Computed values

freestanding Hf₀.₅Zr₀.₅O₂ membrane with (100) faces and 6 cation layers, derived from the antipolar orthorhombic Pbca polymorph, indexed on a 10.0 × 5.2 × 5.1 Å cell, Hf and Zr in alternate planes, with 1 NH3 taken up on each face per 27 Å² cell by one-shot HSE06 on r2SCAN+rVV10 orbitals and geometries (remark: not checked against measurements; sensitive to the arrangement of H; the k-mesh can miss a band edge) => E_vac − E_CBM(bulk) averaged over both faces 0.83 eV
slab model of the orthorhombic Pbcn ZrO₂ (010) surface (free-standing, 8 cation layers), indexed on a 5.0 × 5.6 × 5.2 Å cell, bare by HSE06 on r2SCAN+rVV10 geometries (remark: not checked against measurements; the Pbcn crystal isn't quite a minimum; it may have no barrier to the lower form; only metastable; the k-mesh can miss a band edge) => E_vac − E_CBM(bulk) averaged over both faces -0.43 eV